First-principles data

TiNbMn2 in P4/mmm, on the lattice of HfNbMn2
functional: PBEsol
D(E) averaged from about 0.2 eV below to about 0.2 eV above EF: 0.745 states/eV per atom
DOS spin polarization near EF: -24.14 %
largest atomic spin magnetic moment: 0.465 μB

Ti2TaV3C4 in P-3m1, at 16 GPa
functional: HISS
remark: doubtful: the cell isn't fully relaxed
D(E) averaged from about 0.2 eV below to about 0.2 eV above EF: 0.297 states/eV per atom
DOS spin polarization near EF: 19.61 %
largest atomic spin magnetic moment: 1.164 μB

PbSnZnTe3 in I4mm
functional: PBEsol
D(E) averaged from about 0.2 eV below to about 0.2 eV above EF: 0.185 states/eV per atom

Au2Al2C3 in R3m, at 1.5 GPa
functional: r2SCAN
D(E) averaged from about 0.2 eV below to about 0.2 eV above EF: 0.386 states/eV per atom

GeSbS in C2/m
functional: vdW-DF-cx
D(E) averaged from about 0.2 eV below to about 0.2 eV above EF: 0.186 states/eV per atom

TaW2Pb in Ama2
functional: vdW-DF-cx
D(E) averaged from about 0.2 eV below to about 0.2 eV above EF: 0.492 states/eV per atom

NbIrCu4 in F-43m
functional: MS1
D(E) averaged from about 0.2 eV below to about 0.2 eV above EF: 0.213 states/eV per atom

AgZn5 in Cmmm
functional: PBEsol
D(E) averaged from about 0.2 eV below to about 0.2 eV above EF: 0.288 states/eV per atom

Al2Zr2TeSe in P4mm, +1% biaxial strain in the (110) plane
functional: PBEsol
D(E) averaged from about 0.2 eV below to about 0.2 eV above EF: 0.692 states/eV per atom
strain energy per atom: 1.296 meV/atom
mean biaxial stress (tension positive): 0.915 GPa

RuAl2 in Fm-3m, on the lattice of PtAl2
functional: HSE06
D(E) averaged from about 0.2 eV below to about 0.2 eV above EF: 0.351 states/eV per atom
average Fermi velocity: 9.370 10⁵ m/s

La2P in I4/mmm, -0.75% biaxial strain in the (001) plane
functional: LDA
D(E) averaged from about 0.2 eV below to about 0.2 eV above EF: 1.163 states/eV per atom
strain energy per atom: 1.226 meV/atom
mean biaxial stress (tension positive): -1.042 GPa

half-Heusler TbPtBi
functional: PBEsol
D(E) averaged from about 0.2 eV below to about 0.2 eV above EF: 2.726 states/eV per atom
average Fermi velocity: 0.378 10⁵ m/s
DOS spin polarization near EF: -96.86 %
largest atomic spin magnetic moment: 5.773 μB

Ta2MnRu in P4/mmm
functional: PBEsol
D(E) averaged from about 0.2 eV below to about 0.2 eV above EF: 0.878 states/eV per atom
average Fermi velocity: 2.992 10⁵ m/s
largest atomic spin magnetic moment: 0.127 μB

Mo5W4 in P-3m1
functional: r2SCAN
D(E) averaged from about 0.2 eV below to about 0.2 eV above EF: 0.494 states/eV per atom

HfFeGe in P63/mmc
functional: rSCAN
D(E) averaged from about 0.2 eV below to about 0.2 eV above EF: 1.053 states/eV per atom
DOS spin polarization near EF: -44.99 %
largest atomic spin magnetic moment: 2.391 μB

LaPtAl in C2/m
functional: AM05
D(E) averaged from about 0.2 eV below to about 0.2 eV above EF: 0.596 states/eV per atom